Compound; Symmetry; Case; Theory; Remark; Result
Li2TaNbO4; P-6m2, no. 187; 1 + 1 superlattice; MACE-MPA-0 (machine-learned potential); -; ΔE_f -2.43 eV atom⁻¹
TiGe; Pnma, no. 62; -; MGGAC; -; density of states within about 0.4 eV of the Fermi energy 0.406 states/eV per atom
ordered Rb0.5K0.5O; Aem2, no. 39; 1 + 1 superlattice; PBEsol; -; ΔE_f -1.11 eV atom⁻¹
Ba2SrMgSe4; P2/m; -; r2SCAN; -; electron band mass 0.44 m0
TaFe4Zn; F-43m, no. 216; -; PBEsol+DMFT; -; "long-time d-shell moment in the paramagnet (maximum over sites) 0.844 μB; maximum instantaneous local moment of a d shell 1.927 μB; m*/m_band 2.168"
PdCuTe4; P2/m, no. 10; -; HSE06; -; V/N 24.9 Å³ per atom
ScBi; P63/mmc; -; r2SCAN; -; V/N 27.5 Å³ per atom
Co2PdNi3; P3m1; -; EAM (force field); -; bulk modulus K 170 GPa
PbCu2O3; Pmmn, no. 59; -; HSE06; doubtful: it relaxed to a cell whose proportions differ from the given one's by over 8%; density of states within about 0.4 eV of the Fermi energy 0.250 states/eV per atom
Ta4VW; Pmmm, no. 47; 2 + 2 superlattice; r2SCAN; -; average distance from W to its 8 nearest neighbors 2.783 Å
LaAuSbBi; Pmm2, no. 25; -; PBEsol; -; V/N 26.1 Å³ per atom
Fe4Pt6CoNi; P4/mmm; 2 + 2 superlattice; HSE06; -; net magnetization 1.57 Bohr magnetons per atom